Relaxed structures from a DFT study of an O vacancy near the interface of nitrided SiO2 on the polar faces of 4H-SiC

They can include metastable forms and reference structures, such as a clean host or a free molecule. Learned potentials proposed many of the starting structures, and made any amorphous part.

A reaction's end (C83H4N13O61Si122, charge +1), relaxed in r2SCAN:
283
Lattice="11.0972 0 0 -0.4268 11.089 0 -0.4669 -0.38 26.8402" pbc="T T T"
C 7.985 0.701 0.545
C 2.023 2.059 0.718
C 3.283 7.289 0.701
C 0.205 7.951 0.692
C 10.126 2.94 0.799
C 6.338 6.518 0.762
N 5.004 1.379 0.924
C 1.213 5.059 0.865
N 8.374 8.787 0.889
N 5.404 9.567 0.868
N 2.449 10.251 0.944
N 10.543 10.972 0.9
N 7.093 3.61 0.973
N 4.192 4.286 0.976
N 9.25 5.826 1.009
Si 9.728 1.136 1.308
Si 6.68 1.904 1.35
Si 5.026 7.855 1.283
Si 1.993 8.553 1.334
Si 10.045 9.291 1.297
Si 7.103 10.008 1.253
Si 1.575 0.325 1.363
Si 3.756 2.589 1.361
Si 0.761 3.333 1.426
Si 8.775 4.137 1.431
Si 5.841 4.778 1.438
Si 2.943 5.515 1.428
Si 8.048 7.078 1.405
Si 4.138 10.759 1.361
Si -0.159 6.251 1.468
C 9.684 1.135 3.215
C 6.711 1.858 3.243
C 4.994 7.775 3.201
C 1.993 8.499 3.232
C 10.126 9.241 3.212
C 7.129 10.03 3.186
C 1.579 0.38 3.253
C 3.713 2.592 3.26
C 0.746 3.335 3.294
C 8.832 4.09 3.3
C 5.856 4.829 3.305
C 2.883 5.565 3.297
C -0.118 6.289 3.32
C 7.981 7.059 3.281
C 4.143 10.735 3.251
Si 8.838 10.489 3.843
Si 6.278 0.142 3.876
Si 3.288 0.871 3.889
Si 0.3 1.606 3.882
Si 8.408 2.354 3.887
Si 5.427 3.091 3.897
Si 2.455 3.83 3.911
Si 10.548 4.562 3.92
Si 7.558 5.33 3.919
Si 4.584 6.065 3.903
Si 1.593 6.788 3.906
Si 9.691 7.54 3.903
Si 6.7 8.3 3.857
Si 3.711 9.008 3.862
Si 0.722 9.74 3.872
C 6.279 0.14 5.781
C 3.294 0.875 5.787
C 0.303 1.609 5.777
C 8.415 2.353 5.783
C 5.436 3.095 5.79
C 2.451 3.836 5.798
C 10.552 4.57 5.802
C 7.561 5.327 5.803
C 4.584 6.066 5.794
C 1.591 6.793 5.799
C 9.691 7.539 5.793
C 6.698 8.285 5.77
C 3.715 9.006 5.773
C 0.73 9.739 5.773
C 8.838 10.482 5.754
Si 1.585 0.373 6.391
Si 9.693 1.112 6.388
Si 6.71 1.861 6.411
Si 3.732 2.602 6.406
Si 0.739 3.336 6.401
Si 8.836 4.085 6.4
Si 5.856 4.826 6.415
Si 2.88 5.565 6.409
Si -0.125 6.306 6.403
Si 7.981 7.053 6.411
Si 4.999 7.787 6.411
Si 2.012 8.516 6.414
Si 10.12 9.261 6.403
Si 7.132 10.001 6.4
Si 4.145 10.732 6.406
C 1.59 0.37 8.278
C 9.695 1.108 8.273
C 6.711 1.865 8.307
C 3.74 2.607 8.292
C 0.742 3.339 8.288
C 8.832 4.091 8.278
C 5.855 4.826 8.31
C 2.885 5.565 8.295
C -0.128 6.312 8.285
C 7.985 7.05 8.31
C 5 7.782 8.31
C 2.012 8.517 8.318
C 10.123 9.265 8.303
C 7.132 9.998 8.302
C 4.146 10.731 8.31
Si -0.11 -0.1 8.925
Si 7.992 0.633 8.929
Si 5.004 1.37 8.936
Si 2.042 2.084 8.882
Si 10.101 2.841 8.86
Si 7.136 3.596 8.93
Si 4.155 4.329 8.941
Si 1.17 5.097 8.879
Si 9.27 5.809 8.919
Si 6.278 6.55 8.94
Si 3.295 7.285 8.945
Si 0.297 8.028 8.936
Si 8.417 8.776 8.934
Si 5.426 9.5 8.942
Si 2.437 10.243 8.944
C 10.097 2.84 10.714
C 1.174 5.109 10.747
C -0.1 -0.09 10.839
C 7.996 0.638 10.834
C 5 1.37 10.84
C 2.055 2.076 10.751
C 7.145 3.601 10.832
C 9.273 5.804 10.826
C 6.283 6.55 10.846
C 8.421 8.783 10.839
C 4.164 4.332 10.861
C 3.288 7.279 10.861
C 0.286 8.026 10.851
C 5.421 9.49 10.851
C 2.432 10.241 10.864
Si 0.741 3.337 11.149
Si 9.717 1.149 11.431
Si 6.708 1.877 11.443
Si 8.872 4.064 11.423
Si 7.997 7.051 11.438
Si 1.598 0.405 11.495
Si 3.715 2.605 11.464
Si 5.884 4.829 11.488
Si 2.861 5.543 11.462
Si -0.121 6.282 11.451
Si 4.996 7.759 11.49
Si 1.992 8.511 11.462
Si 10.126 9.29 11.466
Si 7.127 10.005 11.455
Si 4.149 10.732 11.465
C 0.751 3.331 12.88
C 9.736 1.177 13.337
C 6.693 1.888 13.317
C 8.918 4.046 13.341
C 8.009 7.059 13.32
C 7.12 10.013 13.349
C 3.701 2.621 13.385
C 5.936 4.841 13.428
C 2.854 5.501 13.412
C -0.121 6.264 13.409
C 4.979 7.728 13.425
C 1.974 8.504 13.361
C 10.123 9.325 13.389
C 4.144 10.715 13.368
C 1.603 0.432 13.507
Si 0.359 1.849 13.907
Si 8.416 2.359 13.927
Si 2.225 3.742 13.895
Si -0.371 4.39 13.875
Si 1.6 6.733 13.934
Si 9.68 7.599 13.935
Si 3.695 8.986 13.931
Si 8.812 10.565 13.947
Si 6.266 0.166 13.957
Si 3.348 0.898 14.023
Si 5.438 3.133 14.003
Si 7.716 5.327 13.951
Si 6.709 8.271 13.982
Si 4.573 5.969 14.061
Si 0.721 9.771 14.069
C 0.728 3.344 15.209
H 6.734 8.254 15.465
O 3.656 0.97 15.65
O 8.409 2.192 15.57
O 8.173 5.401 15.556
H 0.475 7.238 15.551
O 3.472 8.894 15.561
O 8.576 10.735 15.59
N 6.319 0.414 15.702
O 4.486 5.678 15.704
N 9.599 7.774 15.675
N 5.386 3.112 15.764
N 1.406 6.855 15.805
N 0.736 9.477 15.85
Si 7.942 0.756 16.207
Si 5.078 1.472 16.31
H 0.717 3.316 16.302
Si 2.115 8.498 16.331
Si 9.118 6.321 16.495
Si 5.006 4.503 16.737
Si -0.639 8.853 16.742
Si 0.324 6.188 17.297
O 6.147 5.213 17.656
O 7.939 0.872 17.785
O 8.261 6.789 17.756
O 0.019 7.738 17.761
O 2.595 8.322 17.829
O 4.939 1.53 17.926
O 3.932 3.941 17.854
O 9.718 9.734 17.859
Si 6.888 6.37 18.508
O 1.006 5.598 18.652
O 5.982 7.704 18.665
O 0.282 0.664 18.845
Si 4.011 2.588 18.768
O 2.537 1.955 18.944
Si 7.613 0.409 19.293
O 2.05 10.372 19.303
O 6.027 10.355 19.326
Si 9.996 10.504 19.26
Si 2.471 8.813 19.363
Si 1.741 0.713 19.559
Si 5.55 8.846 19.74
O 8.996 -0.198 19.833
O 7.417 5.811 19.919
O 3.955 8.766 19.98
O 7.383 1.764 20.136
Si 0.634 6.367 20.097
O 1.438 7.795 20.103
O 4.61 2.82 20.236
O 10.095 6.258 20.16
O -0.379 9.806 20.567
Si 8.761 5.531 20.781
O 8.905 3.907 20.877
O 6.243 8.446 21.134
O 1.474 0.822 21.163
Si 7.894 2.72 21.356
O 1.155 5.624 21.429
Si 5.108 2.631 21.762
Si 0.217 10.669 21.84
O 6.527 3.402 21.918
O 5.421 1.087 22.162
O 8.523 6.15 22.236
O 7.596 10.415 22.172
O 8.626 1.836 22.498
Si 6.593 9.203 22.507
O 10.527 0.08 22.751
O 3.957 3.137 22.759
O 1.247 9.886 22.813
Si 8.966 0.331 23.004
Si 1.267 5.772 23.037
O 5.279 9.808 23.215
Si 5.264 0.235 23.532
Si 7.693 6.612 23.523
O 2.323 6.918 23.454
O 7.295 8.162 23.478
O 1.803 4.367 23.591
O 6.372 5.692 23.678
O -0.133 6.132 23.741
O 3.703 0.224 23.868
Si 3.167 3.658 24.06
Si 2.025 10.352 24.17
O 8.631 0.011 24.571
O 4.574 7.313 24.695
O 6.139 0.845 24.772
O 4.18 4.674 24.803
Si 5.275 5.856 24.843
O 8.609 6.537 24.83
Si 2.978 7.521 24.798
O 2.567 9.056 24.942
O 1.488 0.124 25.129
O 2.646 2.516 25.077
Si 10.1 6.052 25.111
O -0.06 2.16 25.208
O 8.261 2.362 25.347
Si 7.599 0.858 25.512
O 9.966 4.467 25.462
Si 1.412 1.646 25.686
Si 9.725 2.908 25.821
O 2.516 6.698 26.125
O -0.298 7.146 26.123
O 6.121 5.865 26.212
H 0.792 4.687 26.615

A reaction's end (C83H4N13O61Si122, charge +1), relaxed in r2SCAN:
283
Lattice="11.0972 0 0 -0.4268 11.089 0 -0.4669 -0.38 26.8402" pbc="T T T"
C 7.982 0.693 0.548
C 2.022 2.058 0.706
C 3.281 7.287 0.688
C 0.205 7.947 0.694
C 10.121 2.934 0.799
C 6.331 6.518 0.753
N 5.002 1.377 0.921
C 1.208 5.057 0.863
N 8.371 8.785 0.888
N 5.401 9.564 0.867
N 2.446 10.25 0.939
N 10.54 10.969 0.898
N 7.091 3.608 0.969
N 4.189 4.284 0.968
N 9.247 5.824 1.006
Si 9.725 1.131 1.313
Si 5.021 7.854 1.284
Si 1.99 8.551 1.331
Si 10.042 9.288 1.298
Si 7.099 10.003 1.259
Si 1.573 0.324 1.36
Si 6.677 1.902 1.35
Si 3.754 2.588 1.36
Si 0.758 3.33 1.423
Si 8.772 4.135 1.433
Si 5.837 4.777 1.434
Si 2.939 5.514 1.423
Si 8.044 7.076 1.403
Si 4.135 10.758 1.361
Si -0.162 6.249 1.473
C 9.68 1.133 3.216
C 6.707 1.857 3.242
C 4.989 7.774 3.2
C 1.99 8.498 3.229
C 10.122 9.239 3.212
C 7.125 10.028 3.188
C 4.139 10.735 3.25
C 1.575 0.38 3.25
C 3.709 2.592 3.257
C 0.742 3.334 3.291
C 8.828 4.088 3.3
C 5.852 4.829 3.301
C 2.879 5.565 3.293
C -0.123 6.287 3.321
C 7.975 7.057 3.278
Si 8.834 10.487 3.847
Si 6.273 0.141 3.878
Si 3.284 0.871 3.891
Si 0.297 1.605 3.885
Si 8.404 2.353 3.889
Si 5.423 3.091 3.897
Si 2.45 3.83 3.911
Si 10.544 4.561 3.923
Si 7.553 5.329 3.921
Si 4.579 6.064 3.904
Si 1.589 6.788 3.908
Si 9.686 7.539 3.906
Si 6.695 8.298 3.86
Si 3.707 9.008 3.864
Si 0.719 9.74 3.873
C 6.274 0.14 5.782
C 3.289 0.877 5.788
C 0.298 1.61 5.779
C 8.41 2.353 5.785
C 5.43 3.096 5.789
C 2.446 3.837 5.798
C 10.547 4.571 5.804
C 7.555 5.327 5.804
C 4.578 6.066 5.795
C 1.586 6.793 5.801
C 9.686 7.539 5.794
C 6.693 8.285 5.772
C 3.709 9.007 5.775
C 0.725 9.739 5.774
C 8.834 10.482 5.756
Si 1.58 0.374 6.396
Si 9.688 1.113 6.392
Si 6.705 1.863 6.414
Si 3.726 2.604 6.41
Si 0.735 3.338 6.407
Si 8.831 4.087 6.405
Si 5.85 4.827 6.419
Si 2.875 5.566 6.415
Si -0.13 6.307 6.409
Si 7.976 7.053 6.416
Si 4.993 7.787 6.416
Si 2.006 8.517 6.419
Si 10.115 9.261 6.408
Si 7.126 10.001 6.404
Si 4.14 10.733 6.41
C 1.585 0.372 8.282
C 9.689 1.11 8.276
C 6.705 1.868 8.309
C 3.733 2.61 8.295
C 0.737 3.343 8.293
C 8.827 4.094 8.283
C 5.848 4.827 8.313
C 2.878 5.568 8.3
C -0.133 6.314 8.29
C 7.98 7.05 8.314
C 4.992 7.783 8.313
C 2.006 8.518 8.323
C 10.118 9.266 8.308
C 7.126 10 8.304
C 4.139 10.733 8.313
Si -0.116 -0.099 8.931
Si 7.986 0.635 8.932
Si 4.997 1.373 8.939
Si 2.035 2.086 8.888
Si 10.095 2.844 8.866
Si 7.13 3.599 8.934
Si 1.164 5.101 8.891
Si 9.266 5.812 8.929
Si 6.272 6.552 8.945
Si 0.292 8.029 8.947
Si 8.411 8.777 8.939
Si 5.42 9.502 8.946
Si 4.147 4.334 8.951
Si 3.288 7.286 8.955
Si 2.43 10.243 8.952
C 10.09 2.845 10.721
C -0.107 -0.088 10.843
C 7.99 0.641 10.836
C 4.993 1.375 10.841
C 2.047 2.08 10.756
C 7.138 3.605 10.836
C 1.166 5.115 10.76
C 9.269 5.81 10.838
C 6.276 6.553 10.849
C 8.414 8.784 10.842
C 4.153 4.339 10.871
C 3.28 7.282 10.869
C 0.28 8.028 10.863
C 5.415 9.493 10.853
C 2.425 10.24 10.871
Si 0.735 3.343 11.158
Si 9.711 1.153 11.435
Si 6.701 1.879 11.443
Si 8.865 4.071 11.431
Si 7.988 7.053 11.446
Si 1.591 0.407 11.502
Si 3.707 2.61 11.469
Si 5.875 4.833 11.492
Si 2.848 5.552 11.491
Si -0.124 6.288 11.48
Si 4.987 7.762 11.496
Si 1.985 8.508 11.486
Si 10.118 9.291 11.472
Si 7.12 10.007 11.458
Si 4.141 10.736 11.467
C 0.744 3.337 12.889
C 9.729 1.182 13.34
C 6.688 1.892 13.318
C 7.998 7.065 13.327
C 3.692 2.625 13.389
C 8.908 4.055 13.353
C 5.926 4.846 13.432
C 2.83 5.519 13.438
C -0.134 6.271 13.449
C 4.97 7.734 13.426
C 1.966 8.504 13.379
C 10.113 9.329 13.39
C 7.114 10.017 13.353
C 4.139 10.724 13.365
C 1.595 0.435 13.51
Si 0.356 1.852 13.912
Si 8.41 2.365 13.925
Si 2.219 3.756 13.903
Si -0.376 4.396 13.885
Si 3.686 8.996 13.934
Si 8.807 10.568 13.947
Si 6.261 0.167 13.954
Si 3.34 0.9 14.024
Si 5.431 3.135 13.995
Si 7.704 5.336 13.959
Si 9.672 7.609 13.951
Si 6.697 8.275 13.985
Si 4.557 5.978 14.066
Si 1.567 6.751 14.068
Si 0.715 9.766 14.07
C 0.72 3.341 15.216
H 6.712 8.262 15.469
O 8.401 2.204 15.57
O 8.161 5.423 15.585
O 3.485 8.946 15.562
O 8.576 10.745 15.592
N 6.32 0.413 15.705
O 3.654 0.977 15.654
O 4.548 5.693 15.717
N 9.514 7.792 15.686
N 5.389 3.106 15.761
N 0.726 9.46 15.831
N 1.602 6.821 15.854
Si 7.943 0.765 16.2
Si 5.078 1.465 16.307
H 0.706 3.313 16.309
Si 2.118 8.463 16.282
Si 9.312 6.235 16.384
Si 5.032 4.496 16.719
Si -0.629 8.822 16.703
Si 0.525 6.255 17.105
O 6.227 5.199 17.624
O -0.023 7.689 17.742
O 7.956 0.894 17.78
O 2.53 8.474 17.814
O 4.954 1.527 17.927
O 3.999 3.964 17.886
O 8.521 6.536 17.894
O 9.711 9.682 17.852
Si 6.929 6.291 18.535
O 1.022 5.62 18.559
O 6.203 7.72 18.61
H 9.194 6.613 18.657
O 0.429 0.559 18.757
Si 4.064 2.599 18.786
O 2.591 1.98 19.016
Si 10.067 10.48 19.215
Si 7.688 0.424 19.291
O 6.125 10.341 19.333
Si 2.537 8.832 19.366
O 2.221 10.409 19.526
Si 1.81 0.712 19.602
Si 5.652 8.825 19.699
O 9.103 -0.121 19.815
O 4.061 8.649 19.868
O 7.426 5.764 19.96
O 10.031 6.277 20.015
Si 0.642 6.389 19.984
O 1.486 7.791 20.069
O 7.435 1.766 20.15
O 4.705 2.844 20.235
O -0.341 9.775 20.54
Si 8.784 5.5 20.825
O 8.964 3.893 20.923
O 6.299 8.405 21.111
O 1.381 0.868 21.169
Si 7.948 2.692 21.389
O 1.021 5.662 21.376
Si 5.164 2.622 21.767
Si 0.218 10.648 21.825
O 6.59 3.382 21.957
O 5.462 1.073 22.148
O 7.594 10.415 22.142
O 8.575 6.175 22.247
O 8.693 1.806 22.514
Si 6.607 9.191 22.484
O 3.997 3.113 22.748
O 10.526 -0.028 22.774
O 1.289 9.892 22.773
Si 8.98 0.287 23.014
Si 1.24 5.775 22.985
O 5.278 9.786 23.17
O 2.292 6.92 23.419
Si 5.281 0.215 23.513
O 1.827 4.362 23.463
Si 7.712 6.621 23.535
O 7.321 8.171 23.47
O 6.389 5.703 23.663
O -0.136 6.097 23.749
O 3.721 0.222 23.849
Si 3.166 3.661 24.014
Si 2.038 10.356 24.146
O 8.623 -0.031 24.573
O 4.559 7.31 24.627
O 6.147 0.809 24.763
O 4.171 4.684 24.759
Si 5.269 5.863 24.817
O 8.618 6.538 24.842
Si 2.964 7.514 24.765
O 2.563 9.052 24.916
O 2.618 2.543 25.042
O 1.501 0.132 25.1
Si 10.105 6.034 25.124
O -0.071 2.146 25.199
O 8.26 2.332 25.339
Si 7.6 0.829 25.516
O 9.948 4.45 25.462
Si 1.41 1.649 25.671
Si 9.717 2.889 25.822
O 2.529 6.696 26.106
O -0.291 7.133 26.125
O 6.097 5.884 26.195
H 0.785 4.684 26.613

A reaction's end (C83H4N13O61Si122, charge +1), relaxed in r2SCAN:
283
Lattice="11.0972 0 0 -0.4268 11.089 0 -0.4669 -0.38 26.8402" pbc="T T T"
C 7.994 0.714 0.553
C 2.036 2.067 0.726
C 3.297 7.293 0.699
C 0.215 7.955 0.689
C 10.142 2.948 0.805
C 6.353 6.517 0.752
N 5.014 1.381 0.932
C 1.227 5.063 0.87
N 8.385 8.791 0.889
N 5.416 9.571 0.869
N 2.46 10.254 0.947
N 10.553 10.976 0.903
N 7.105 3.61 0.978
N 4.204 4.287 0.977
N 9.26 5.827 1.009
Si 9.74 1.142 1.311
Si 5.04 7.856 1.278
Si 2.004 8.555 1.332
Si 10.056 9.294 1.298
Si 7.114 10.014 1.253
Si 1.586 0.329 1.362
Si 6.689 1.907 1.359
Si 3.768 2.592 1.367
Si 0.775 3.338 1.433
Si 8.787 4.139 1.435
Si 5.853 4.78 1.436
Si 2.956 5.518 1.429
Si 8.059 7.08 1.402
Si 4.149 10.761 1.363
Si -0.148 6.253 1.466
C 9.695 1.136 3.218
C 5.006 7.773 3.199
C 2.003 8.498 3.232
C 10.136 9.241 3.214
C 7.14 10.031 3.188
C 1.588 0.379 3.255
C 6.72 1.858 3.25
C 3.724 2.593 3.265
C 0.757 3.336 3.3
C 8.842 4.089 3.304
C 5.867 4.829 3.305
C 2.894 5.564 3.299
C -0.109 6.289 3.32
C 7.991 7.058 3.28
C 4.153 10.734 3.253
Si 8.849 10.489 3.845
Si 6.287 0.14 3.878
Si 3.298 0.869 3.891
Si 0.311 1.605 3.886
Si 8.418 2.354 3.89
Si 5.437 3.09 3.9
Si 2.465 3.829 3.915
Si 10.558 4.562 3.923
Si 7.568 5.329 3.92
Si 4.595 6.063 3.903
Si 1.602 6.787 3.906
Si 9.701 7.539 3.903
Si 6.711 8.298 3.857
Si 3.721 9.005 3.86
Si 0.733 9.739 3.872
C 6.288 0.135 5.784
C 3.302 0.87 5.789
C 0.311 1.605 5.783
C 8.424 2.348 5.788
C 5.443 3.09 5.793
C 2.458 3.831 5.802
C 10.56 4.567 5.807
C 7.569 5.322 5.806
C 4.592 6.06 5.795
C 1.599 6.788 5.8
C 9.7 7.534 5.795
C 6.707 8.28 5.771
C 3.723 9.001 5.774
C 0.739 9.733 5.775
C 8.848 10.478 5.758
Si 1.593 0.367 6.395
Si 9.701 1.108 6.392
Si 6.719 1.856 6.412
Si 3.738 2.595 6.408
Si 0.746 3.332 6.408
Si 8.845 4.081 6.404
Si 5.864 4.82 6.416
Si 2.887 5.56 6.41
Si -0.115 6.301 6.406
Si 7.992 7.046 6.412
Si 5.006 7.781 6.41
Si 2.02 8.51 6.416
Si 10.13 9.255 6.405
Si 7.141 9.996 6.399
Si 4.153 10.726 6.406
C 1.597 0.36 8.282
C 9.701 1.101 8.28
C 6.719 1.856 8.31
C 3.743 2.595 8.291
C 0.746 3.331 8.298
C 8.84 4.083 8.284
C 5.86 4.814 8.311
C 2.889 5.557 8.296
C -0.119 6.304 8.29
C 7.996 7.039 8.314
C 5.006 7.772 8.309
C 2.02 8.506 8.322
C 10.134 9.256 8.307
C 7.14 9.99 8.302
C 4.152 10.721 8.311
Si -0.104 -0.109 8.93
Si 7.999 0.623 8.931
Si 5.009 1.361 8.934
Si 2.045 2.073 8.888
Si 10.103 2.833 8.872
Si 7.145 3.586 8.932
Si 4.154 4.318 8.938
Si 1.176 5.089 8.889
Si 9.284 5.796 8.925
Si 6.284 6.539 8.932
Si 3.301 7.273 8.948
Si 0.307 8.016 8.947
Si 8.427 8.769 8.928
Si 5.433 9.49 8.936
Si 2.442 10.23 8.948
C 10.092 2.83 10.733
C -0.098 -0.101 10.841
C 8 0.625 10.842
C 5.005 1.358 10.836
C 2.052 2.06 10.757
C 7.151 3.588 10.836
C 4.155 4.316 10.848
C 1.178 5.098 10.759
C 9.293 5.789 10.841
C 6.29 6.534 10.838
C 8.432 8.773 10.83
C 5.429 9.476 10.849
C 3.295 7.26 10.868
C 0.298 8.011 10.866
C 2.437 10.221 10.866
Si 0.741 3.327 11.161
Si 9.721 1.134 11.445
Si 6.71 1.864 11.445
Si 8.013 7.036 11.399
Si 7.136 9.991 11.44
Si 1.601 0.383 11.502
Si 3.714 2.59 11.458
Si 8.872 4.058 11.452
Si 5.867 4.805 11.462
Si 2.859 5.526 11.485
Si -0.098 6.27 11.492
Si 4.999 7.742 11.47
Si 2.005 8.49 11.49
Si 10.139 9.278 11.469
Si 4.151 10.721 11.457
C 0.735 3.319 12.889
C 6.697 1.87 13.32
C 8.027 7.04 13.275
C 4.15 10.705 13.35
C 9.732 1.159 13.353
C 3.696 2.596 13.372
C 8.9 4.053 13.412
C 5.897 4.809 13.373
C 2.842 5.483 13.423
C 4.987 7.708 13.442
C 2 8.474 13.379
C 10.134 9.301 13.382
C 7.125 9.992 13.368
C 1.599 0.395 13.501
C -0.097 6.245 13.477
Si 6.719 8.24 13.809
Si 0.37 1.818 13.907
Si 2.224 3.717 13.895
Si -0.363 4.372 13.926
Si 7.626 5.317 13.907
Si 9.72 7.569 13.938
Si 3.701 8.993 13.945
Si 6.253 0.156 13.959
Si 3.337 0.875 14.005
Si 8.412 2.344 13.952
Si 5.425 3.108 13.998
Si 8.832 10.542 13.971
Si 4.556 5.93 14.057
Si 1.617 6.724 14.098
Si 0.738 9.716 14.082
C 0.751 3.257 15.21
O 7.71 5.632 15.543
H 6.835 8.046 15.461
O 3.627 0.955 15.628
O 8.387 2.177 15.592
N 9.422 7.856 15.644
O 3.535 8.977 15.576
O 8.539 10.718 15.604
N 6.289 0.394 15.7
O 4.575 5.669 15.698
N 5.375 3.091 15.764
N 0.748 9.337 15.822
N 1.771 6.784 15.865
Si 8.015 7.103 16.125
Si 7.909 0.741 16.216
Si 5.037 1.448 16.306
H 0.753 3.209 16.297
Si 2.193 8.425 16.308
H -0.108 5.108 16.665
Si -0.582 8.678 16.733
Si 4.988 4.475 16.75
Si 0.798 6.134 17.177
O -0.051 7.449 17.639
O 7.73 7.24 17.663
O 7.87 0.832 17.791
O 3.869 3.909 17.817
O 6.059 5.182 17.764
O 4.839 1.494 17.914
O 2.576 8.402 17.857
O 9.905 9.616 17.884
Si 6.65 6.432 18.597
Si 3.904 2.561 18.741
O 1.321 5.67 18.671
O 0.062 0.739 18.939
O 2.392 2.009 18.89
O 5.553 7.572 18.916
O 1.837 10.453 19.195
Si 7.535 0.293 19.274
O 5.881 10.312 19.285
Si 9.942 10.437 19.274
Si 2.324 8.923 19.36
Si 1.576 0.793 19.54
O 8.425 10.59 19.716
O 7.502 5.917 19.84
Si 5.319 8.883 19.854
Si 0.7 6.375 20.032
O 7.401 1.638 20.149
O 10.169 6.141 20.069
O 1.287 7.903 20.072
O 3.736 8.974 20.133
O 4.511 2.726 20.217
O -0.446 9.854 20.64
Si 8.81 5.501 20.701
O 8.851 3.869 20.76
O 1.431 0.878 21.163
O 6.076 8.54 21.222
Si 7.865 2.692 21.3
O 1.223 5.697 21.405
Si 5.072 2.59 21.729
O 6.483 3.39 21.803
Si 0.191 10.731 21.872
O 5.433 1.069 22.182
O 8.569 6.083 22.179
O 7.614 10.448 22.162
O 8.595 1.881 22.501
Si 6.611 9.251 22.556
O 10.521 0.158 22.805
O 3.957 3.116 22.753
O 1.24 9.945 22.824
Si 8.95 0.381 23.015
Si 1.309 5.81 23.011
O 2.372 6.941 23.45
O 7.392 8.155 23.395
O 5.384 9.862 23.402
Si 7.745 6.594 23.458
Si 5.284 0.281 23.595
O 1.829 4.394 23.564
O 6.397 5.715 23.646
O -0.089 6.16 23.728
O 3.717 0.24 23.89
Si 3.181 3.675 24.047
Si 2.035 10.372 24.18
O 8.581 0.045 24.571
O 4.609 7.33 24.709
O 6.116 0.971 24.822
O 4.21 4.69 24.772
Si 5.311 5.869 24.825
O 8.641 6.518 24.78
Si 3.011 7.538 24.8
O 2.581 9.07 24.939
O 2.651 2.548 25.08
Si 10.136 6.065 25.089
O 1.508 0.139 25.154
O -0.046 2.169 25.214
O 8.281 2.403 25.359
Si 7.59 0.914 25.531
O 10.013 4.485 25.466
Si 1.429 1.665 25.693
Si 9.751 2.931 25.828
O 2.536 6.709 26.122
O -0.292 7.163 26.117
O 6.148 5.856 26.203
H 0.805 4.687 26.62
